Computed values

Task: estimate the r²SCAN+U result for Ce2Ge3O9 [No. 2].
Answer: DOS effective mass md* of the conduction band 0.36 m₀, CB effective density of states at room temperature 5.4e+18 per cm³, spacing of the two lowest conduction bands in the spin channel of the CBM 0.35 eV, energy offset to the CBM of the other spin channel 0.06 eV, effective hole mass for density of states calculations 24 m₀ and effective density of states in the valence band at room temperature 3e+21 per cm³